Computed values

We ran MACE-MPA-0 (machine-learned potential) on TiNi₂ [Cmcm, no. 63] and found that its ΔH_f is -0.42 eV/atom.
We ran MACE-MPA-0 (machine-learned potential) on Zr₄AuCu [I422, no. 97] and found that its VRH shear modulus G is 18.52 GPa, its Young's modulus (Voigt–Reuss–Hill average) is 52.57 GPa, its elastic stiffness coefficient c11 is 136.2 GPa, its elastic stiffness coefficient c12 is 110.3 GPa, its elastic stiffness coefficient c13 is 85.77 GPa and its elastic stiffness coefficient c33 is 147.6 GPa.
We ran PET-OMAD-S (machine-learned potential) on MgHgBeS₃ [Imm2, no. 44] (-4.5% biaxial strain in the (001) plane) and found that its E_strained − E_unstrained is 20.50 meV atom⁻¹ and its average in-plane stress (σ_xx + σ_yy)/2 (tensile > 0) is -3.779 GPa.
We ran HSE06 on CsRbHfCl4Br2 [I-4m2] and found that its highest Γ-point phonon frequency of the simulation cell is 309.9 cm-1.
When CdMoN2 [P63/mmc] is calculated with RPA@r²SCAN, the ΔH_f is -0.07 eV/atom.
When K2NiF4-type Ca₂SiO₄ (+2% biaxial strain in the (100) plane, other dimensions held) is calculated with rigid-ion Morse (force field), the lowest ω_opt(Γ) (< 0 if imaginary) is 172.1 cm-1.
We ran rVV10 on SnCdSeTe [Pmn2₁, no. 31] (on the lattice of SnGeSeTe) and found that its average distance from each atom to its closest neighbor is 2.811 Å and its average distance from the Cd site to its 3 nearest neighbors is 2.895 Å.
When In₅P₄As [Imm2, no. 44] is calculated with r²SCAN+D3(BJ), the reciprocal of the direction-averaged inverse hole effective mass is 0.161 mₑ.